Calculations on an O atom (of a hydroxyl; neighbours Ga at 1.92 Å (which has 5 O), In at 2.21 Å (6 O); H at 0.968 Å; 0.97 Å from the defect) at interstitial H (charge -1; as a hydroxyl; nearest metals Ga at 2.4 Å, In at 2.8 Å, Zn at 2.9 Å, Zn at 3.0 Å and Ga at 3.6 Å) in non-crystalline In–Ga–Zn oxide with [In]:[Ga]:[Zn] = 3:2:1 with HSE06 on r²SCAN geometries (remark: such values missed their lab check; a learned potential made the glass; it may ionize in a larger cell; metals trap two of the electrons, and in HSE06 such forms are almost never as stable as charge +1; includes a lasting rearrangement of the glass; the sign means little, as η is near 1) yield a C_Q(¹⁷O) of 7.15 MHz and an EFG asymmetry parameter η of 0.84.

Calculations on an O atom (bonded to 2 In and 2 Zn; 3.23 Å from the defect) at an O vacancy holding two H (charge +2; as one H on metal and a hydroxyl; the missing O was bonded to 3 In and 1 Zn; nearest metals In at 2.2 Å, In at 2.4 Å, Zn at 2.5 Å, In at 3.1 Å and In at 3.2 Å) in non-crystalline In–Ga–Zn oxide with [In]:[Ga]:[Zn] = 1:3:6 with r2SCAN meta-GGA (remark: such values missed their lab check; a learned potential made the glass) yield a C_Q(¹⁷O) of -2.43 MHz and an EFG asymmetry parameter η of 0.87.

Calculations on an O atom (bonded to 2 In and 2 Zn; 3.26 Å from the defect) at an O vacancy (charge 0; the missing O was bonded to 2 In and 2 Zn; nearest metals Zn at 2.1 Å, Zn at 2.2 Å, In at 2.3 Å, In at 2.6 Å and Zn at 3.3 Å) in non-crystalline In-Zn oxide of metal composition In:Zn = 1:2 with r2SCAN meta-GGA (remark: such values missed their lab check; a learned potential made the glass) yield a C_Q(¹⁷O) of 1.05 MHz and an EFG asymmetry parameter η of 0.18.

With r2SCAN meta-GGA, we obtain for an O atom (neighbours Ga at 1.85 Å (which has 4 O), Zn at 1.97 Å (4 O), Zn at 2.10 Å (4 O), In at 2.24 Å (6 O); 3.59 Å from the defect) at an O vacancy (charge 0; the missing O was bonded to 2 In and 2 Zn; nearest metals In at 1.8 Å, In at 1.9 Å, Zn at 2.0 Å, Zn at 2.6 Å and Ga at 3.7 Å) in amorphous In-Ga-Zn oxide (In:Ga:Zn = 5:1:6) (remark: such values missed their lab check; a learned potential made the glass) a C_Q(¹⁷O) of -2.40 MHz and an EFG asymmetry parameter η of 0.40.

With r2SCAN meta-GGA, we obtain for an O atom (bonded to 1 In, 1 Ga and 1 Zn; 2.80 Å from the defect) at interstitial H (charge -1; as H on metal; nearest metals In at 1.9 Å, In at 2.1 Å, Ga at 2.8 Å, In at 3.0 Å and Ga at 3.0 Å) in amorphous In-Ga-Zn oxide (In:Ga:Zn = 1:4:1) (remark: such values missed their lab check; a learned potential made the glass; usually not the lowest form at this charge) a C_Q(¹⁷O) of 4.88 MHz and an EFG asymmetry parameter η of 0.45.

Calculations on an O atom (bonded to 1 Ga and 3 Zn at 1.90 to 2.02 Å) in non-crystalline In–Ga–Zn oxide with [In]:[Ga]:[Zn] = 2:1:3 (non-defective cell, melt-quench realization 5) with LAK on r²SCAN geometries (remark: such values missed their lab check; a learned potential made the glass; the sign means little, as η is near 1) yield a C_Q(¹⁷O) of -1.94 MHz.

Calculations on an O atom (bonded to 2 In and 1 Ga; 3.14 Å from the defect) at interstitial H (charge +1; as a hydroxyl; nearest metals In at 2.5 Å, In at 2.6 Å, In at 2.8 Å, Ga at 2.8 Å and In at 3.1 Å) in non-crystalline In-Ga oxide of metal composition In:Ga = 2:1 with r2SCAN meta-GGA (remark: such values missed their lab check; a learned potential made the glass) yield a C_Q(¹⁷O) of 3.89 MHz and an EFG asymmetry parameter η of 0.49.

Calculations on an O atom (bonded to 1 In and 3 Zn; 3.70 Å from the defect) at an O vacancy holding two H (charge 0; as two H on metals; the missing O was bonded to 4 Zn; nearest metals Zn at 1.7 Å, Zn at 2.0 Å, Zn at 2.5 Å, Zn at 3.1 Å and Zn at 3.4 Å) in amorphous In-Zn oxide (In:Zn = 1:3) with HSE06 on r²SCAN geometries (remark: such values missed their lab check; a learned potential made the glass; includes a lasting rearrangement of the glass) yield a C_Q(¹⁷O) of 1.76 MHz.

Calculations on an O atom (bonded to 2 In and 2 Zn; 3.16 Å from the defect) at an O vacancy holding two H (charge +2; as one H on metal and a hydroxyl; the missing O was bonded to 4 In; nearest metals In at 1.9 Å, In at 2.0 Å, In at 2.4 Å, In at 2.6 Å and In at 3.3 Å) in amorphous In-Zn oxide (In:Zn = 2:1) with LAK on r²SCAN geometries (remark: such values missed their lab check; a learned potential made the glass; includes a lasting rearrangement of the glass) yield a C_Q(¹⁷O) of 2.35 MHz.

Calculations on an O atom (bonded to 2 Ga and 1 Zn; 3.51 Å from the defect) at interstitial H (charge +1; as a hydroxyl; nearest metals Ga at 2.4 Å, Zn at 2.6 Å, Ga at 2.7 Å, Ga at 3.3 Å and In at 3.4 Å) in non-crystalline In–Ga–Zn oxide with [In]:[Ga]:[Zn] = 1:2:1 with HSE06 on r²SCAN geometries (remark: such values missed their lab check; a learned potential made the glass) yield a C_Q(¹⁷O) of 4.73 MHz.

Calculations on an O atom (neighbours Ga at 1.80 Å (which has 3 O), Ga at 1.93 Å (4 O), Ga at 1.99 Å (5 O); 2.01 Å from the defect) at an O vacancy holding one H (charge +1; as H on metal; the missing O was bonded to 3 Ga and 1 Zn; nearest metals Ga at 1.7 Å, Ga at 2.1 Å, Ga at 2.3 Å, Zn at 2.8 Å and Ga at 3.5 Å) in non-crystalline Ga-Zn oxide of metal composition Ga:Zn = 5:1 with r2SCAN meta-GGA (remark: such values missed their lab check; a learned potential made the glass) yield a C_Q(¹⁷O) of 5.41 MHz and an EFG asymmetry parameter η of 0.42.

With HSE06 on r²SCAN geometries, we obtain for an O atom (bonded to 2 Ga and 1 Zn; to 1 In, 2 Ga and 1 Zn without the defect; 2.86 Å from the defect) at an O vacancy (charge +2; the missing O was bonded to 1 In, 1 Ga and 1 Zn; nearest metals Ga at 2.4 Å, In at 2.5 Å, Zn at 2.6 Å, Ga at 2.8 Å and Zn at 3.3 Å) in a-InGaZnO<sub>4</sub> at a low density of 5.24 g/cm³ (remark: such values missed their lab check; a learned potential made the glass) a C_Q(¹⁷O) of -3.51 MHz.